Calculated properties

CaPtP in I4₁md; r²SCAN; unscreened plasma energy of free electrons: 3.31 eV; least unscreened plasma energy over polarisations: 2.35 eV; lowest plasmon: 14.57 eV; plasmonic quality −ε1/ε2 at 633 nm: 0.46; sunlight absorbed by an opaque piece: 47 %; daylight through a 10 nm film: 46 %
YbRu in Pm-3m; r²SCAN; unscreened plasma energy of free electrons: 6.49 eV; lowest plasmon: 12.04 eV; plasmonic quality −ε1/ε2 at 633 nm: 0.58; sunlight absorbed by an opaque piece: 32 %; daylight through a 10 nm film: 37 %; mean interband ε2 from 800 to 2500 nm: 29
Ti3NbZn2 in P4/mmm; r²SCAN; unscreened plasma energy of free electrons: 2.66 eV; least unscreened plasma energy over polarisations: 1.77 eV; lowest plasmon: 16.88 eV; sunlight absorbed by an opaque piece: 42 %; daylight through a 10 nm film: 20 %; width of hyperbolic range: 0.00 eV
Y₈BSe₃S₄ in R-3m; r²SCAN; unscreened plasma energy of free electrons: 3.03 eV; least unscreened plasma energy over polarisations: 2.92 eV; lowest plasmon: 17.26 eV; plasmonic quality −ε1/ε2 at 633 nm: 0.46; sunlight absorbed by an opaque piece: 51 %; daylight through a 10 nm film: 64 %
ScRu₂Si in P4/mmm; r²SCAN; unscreened plasma energy of free electrons: 5.44 eV; least unscreened plasma energy over polarisations: 5.31 eV; lowest plasmon: 1.24 eV; width of clear window above plasmon: 0.00 eV; sunlight absorbed by an opaque piece: 50 %; daylight through a 10 nm film: 31 %
BaSi₆ in Cmcm; r²SCAN; unscreened plasma energy of free electrons: 4.37 eV; least unscreened plasma energy over polarisations: 2.32 eV; lowest plasmon: 13.99 eV; sunlight absorbed by an opaque piece: 50 %; daylight through a 10 nm film: 27 %; width of hyperbolic range: 0.51 eV
Ag4Au4In3 in Immm; r²SCAN; unscreened plasma energy of free electrons: 7.34 eV; least unscreened plasma energy over polarisations: 6.43 eV; plasmonic quality −ε1/ε2 at 633 nm: 2.5; sunlight absorbed by an opaque piece: 17 %; daylight through a 10 nm film: 35 %; width of hyperbolic range: 0.00 eV
ScCo2B6 in Immm; r²SCAN; unscreened plasma energy of free electrons: 2.88 eV; least unscreened plasma energy over polarisations: 1.93 eV; lowest plasmon: 22.72 eV; sunlight absorbed by an opaque piece: 50 %; daylight through a 10 nm film: 28 %; width of hyperbolic range: 0.01 eV
YNiRu2B in P4/mmm; r²SCAN; unscreened plasma energy of free electrons: 4.13 eV; least unscreened plasma energy over polarisations: 2.92 eV; lowest plasmon: 7.63 eV; sunlight absorbed by an opaque piece: 45 %; daylight through a 10 nm film: 22 %; width of hyperbolic range: 0.00 eV
YAuAl₃ in Pnma; r²SCAN; unscreened plasma energy of free electrons: 3.39 eV; least unscreened plasma energy over polarisations: 2.52 eV; lowest plasmon: 14.70 eV; sunlight absorbed by an opaque piece: 41 %; daylight through a 10 nm film: 16 %; width of hyperbolic range: 0.00 eV
Ca₂Ag₃Sn₄ in Fmmm; r²SCAN; unscreened plasma energy of free electrons: 4.51 eV; least unscreened plasma energy over polarisations: 4.09 eV; lowest plasmon: 11.53 eV; plasmonic quality −ε1/ε2 at 633 nm: 0.84; sunlight absorbed by an opaque piece: 28 %; daylight through a 10 nm film: 24 %
ErPt3 in Pm-3m; r²SCAN; unscreened plasma energy of free electrons: 5.08 eV; lowest plasmon: 10.33 eV; sunlight absorbed by an opaque piece: 45 %; daylight through a 10 nm film: 14 %; mean interband ε2 from 800 to 2500 nm: 17
Rh₆In₂C in Fm-3m; r²SCAN; unscreened plasma energy of free electrons: 4.44 eV; lowest plasmon: 21.70 eV; plasmonic quality −ε1/ε2 at 633 nm: 0.24; sunlight absorbed by an opaque piece: 36 %; daylight through a 10 nm film: 19 %; mean interband ε2 from 800 to 2500 nm: 42
Pd₂Zn in P2/m; r²SCAN; unscreened plasma energy of free electrons: 5.52 eV; least unscreened plasma energy over polarisations: 4.74 eV; plasmonic quality −ε1/ε2 at 633 nm: 0.52; sunlight absorbed by an opaque piece: 34 %; daylight through a 10 nm film: 27 %; width of hyperbolic range: 0.00 eV
LaCu₅In₇ in Imm2; r²SCAN; unscreened plasma energy of free electrons: 4.76 eV; least unscreened plasma energy over polarisations: 4.61 eV; lowest plasmon: 12.11 eV; plasmonic quality −ε1/ε2 at 633 nm: 0.58; sunlight absorbed by an opaque piece: 31 %; daylight through a 10 nm film: 16 %
CsPb(CO₃)₂ in C2/c; r²SCAN; unscreened plasma energy of free electrons: 2.13 eV; least unscreened plasma energy over polarisations: 0.37 eV; lowest plasmon: 1.67 eV; interband onset: 0.72 eV; width of clear window above plasmon: 0.33 eV; sunlight absorbed by an opaque piece: 77 %
Ti6PtTe2 in P-62m; r²SCAN; unscreened plasma energy of free electrons: 2.54 eV; least unscreened plasma energy over polarisations: 1.47 eV; lowest plasmon: 17.51 eV; plasmonic quality −ε1/ε2 at 633 nm: 0.14; sunlight absorbed by an opaque piece: 41 %; daylight through a 10 nm film: 23 %
YScMg₁₄ in P4/mmm; r²SCAN; unscreened plasma energy of free electrons: 4.64 eV; least unscreened plasma energy over polarisations: 4.02 eV; lowest plasmon: 11.11 eV; plasmonic quality −ε1/ε2 at 633 nm: 1.1; sunlight absorbed by an opaque piece: 24 %; daylight through a 10 nm film: 24 %
TiNbCr₄ in F-43m; r²SCAN; unscreened plasma energy of free electrons: 4.50 eV; lowest plasmon: 10.34 eV; plasmonic quality −ε1/ε2 at 633 nm: 0.01; sunlight absorbed by an opaque piece: 37 %; daylight through a 10 nm film: 9 %; mean interband ε2 from 800 to 2500 nm: 33
Ta₆Rh₅Pt in Immm; r²SCAN; unscreened plasma energy of free electrons: 6.61 eV; least unscreened plasma energy over polarisations: 6.43 eV; lowest plasmon: 13.94 eV; sunlight absorbed by an opaque piece: 36 %; daylight through a 10 nm film: 14 %; width of hyperbolic range: 0.00 eV
ScCoIr2B2 in Cmmm; r²SCAN; unscreened plasma energy of free electrons: 3.69 eV; least unscreened plasma energy over polarisations: 2.76 eV; lowest plasmon: 23.77 eV; sunlight absorbed by an opaque piece: 46 %; daylight through a 10 nm film: 21 %; width of hyperbolic range: 0.00 eV
La₂GeAs in Cmcm; r2SCAN+rVV10; unscreened plasma energy of free electrons: 2.25 eV; least unscreened plasma energy over polarisations: 1.78 eV; lowest plasmon: 12.99 eV; sunlight absorbed by an opaque piece: 60 %; daylight through a 10 nm film: 36 %; width of hyperbolic range: 0.00 eV
LaPt₂Al₉ in I4₁/amd; r²SCAN; unscreened plasma energy of free electrons: 3.42 eV; least unscreened plasma energy over polarisations: 2.52 eV; lowest plasmon: 15.84 eV; plasmonic quality −ε1/ε2 at 633 nm: 0.25; sunlight absorbed by an opaque piece: 33 %; daylight through a 10 nm film: 16 %
SrPd₂Au in R-3m; r²SCAN; unscreened plasma energy of free electrons: 3.02 eV; least unscreened plasma energy over polarisations: 2.81 eV; lowest plasmon: 7.37 eV; plasmonic quality −ε1/ε2 at 633 nm: 0.15; sunlight absorbed by an opaque piece: 44 %; daylight through a 10 nm film: 25 %
BaMg₉Rh₂ in I4₁/amd; r²SCAN; unscreened plasma energy of free electrons: 3.05 eV; least unscreened plasma energy over polarisations: 2.95 eV; lowest plasmon: 10.39 eV; plasmonic quality −ε1/ε2 at 633 nm: 0.70; sunlight absorbed by an opaque piece: 30 %; daylight through a 10 nm film: 30 %
D019 WIr3 in P63/mmc; r²SCAN; unscreened plasma energy of free electrons: 5.07 eV; sunlight absorbed by an opaque piece: 40 %; daylight through a 10 nm film: 12 %; width of hyperbolic range: 0.00 eV; mean interband ε2 from 800 to 2500 nm: 37
Mg2Pd5Si in Pbam; r²SCAN; unscreened plasma energy of free electrons: 3.53 eV; plasmonic quality −ε1/ε2 at 633 nm: 0.58; sunlight absorbed by an opaque piece: 36 %; daylight through a 10 nm film: 25 %; width of hyperbolic range: 0.00 eV; mean interband ε2 from 800 to 2500 nm: 45
FeCo₂Pt in I4/mmm; r²SCAN; unscreened plasma energy of free electrons: 6.31 eV; least unscreened plasma energy over polarisations: 6.09 eV; plasmonic quality −ε1/ε2 at 633 nm: 0.37; sunlight absorbed by an opaque piece: 32 %; daylight through a 10 nm film: 18 %; width of hyperbolic range: 0.00 eV
γ-Ga in Cmcm; r²SCAN; unscreened plasma energy of free electrons: 5.92 eV; least unscreened plasma energy over polarisations: 4.52 eV; lowest plasmon: 13.81 eV; plasmonic quality −ε1/ε2 at 633 nm: 1.3; sunlight absorbed by an opaque piece: 15 %; daylight through a 10 nm film: 8 %
BaSrPtAu in P3m1; r²SCAN; unscreened plasma energy of free electrons: 4.18 eV; least unscreened plasma energy over polarisations: 2.64 eV; lowest plasmon: 7.97 eV; plasmonic quality −ε1/ε2 at 633 nm: 0.38; sunlight absorbed by an opaque piece: 52 %; daylight through a 10 nm film: 54 %
Y₂MgIr₂ in C2/c; r²SCAN; unscreened plasma energy of free electrons: 2.28 eV; least unscreened plasma energy over polarisations: 2.14 eV; lowest plasmon: 12.68 eV; sunlight absorbed by an opaque piece: 47 %; daylight through a 10 nm film: 26 %; width of hyperbolic range: 0.00 eV
La₆Ag₅ in Immm; r²SCAN; unscreened plasma energy of free electrons: 2.94 eV; least unscreened plasma energy over polarisations: 2.56 eV; lowest plasmon: 10.53 eV; plasmonic quality −ε1/ε2 at 633 nm: 0.50; sunlight absorbed by an opaque piece: 40 %; daylight through a 10 nm film: 37 %